1. PbSi3C2Ge2 [Pm]: SevenNet-l3i5 (machine-learned potential) (remark: doubtful: it relaxed to a cell whose proportions differ from the given one's by over 8%; without LO-TO splitting) highest phonon wavenumber at q = 0 (without LO–TO splitting) 818 cm^-1
2. rhombohedral ordered Cd0.5Zn0.5S [R3m, no. 160], biaxial ε∥ = -1%, (10-10) plane: Stillinger-Weber (force field) wavenumber of the lowest-lying optical phonon at the Brillouin zone centre (negative if imaginary) 104.0 cm^-1
3. W6C5 [C2/m]: DFT-r2SCAN mass density 15.99 g/cm^3, average nearest-neighbour interatomic distance 2.149 Å, length of lattice vector a 5.292 Å, unit cell dimension b 9.180 Å, unit cell dimension c 5.271 Å, β (conventional cell) 109.4 degrees
4. WSO6 [P4mm]: DFT-PBEsol (remark: without LO-TO splitting) highest phonon wavenumber at q = 0 (without LO–TO splitting) 1227 cm^-1
5. tetragonal ordered In0.5Ga0.5N [P-4m2, no. 115]: DFT-PBEsol volume per atom 13.3 A^3/atom
6. hexagonal Ba2Ag2PBi [P-6m2, no. 187]: optB88-vdW (remark: doubtful: it includes the strain energy of another functional's geometry) heat of formation -0.72 eV/atom
7. Mn2ZnS3 [Immm], +4.5% uniaxial strain along [001]: DFT-PBEsol (remark: not the ground state) near-Fermi-level density of states (DOS, window half-width ≈ 0.2 eV) 0.534 states/eV per atom, spin polarization around the Fermi energy -15.97 %, largest on-site spin moment 3.834 μB, elastic strain energy 9.845 meV per atom, stress along the uniaxial loading direction (positive for tension) 4.506 GPa
8. tetragonal ZnSnO2 [P4mm, no. 99]: r²SCAN+D3(BJ) directional harmonic mean hole mass ⟨1/mh*⟩⁻¹ 1.605 m0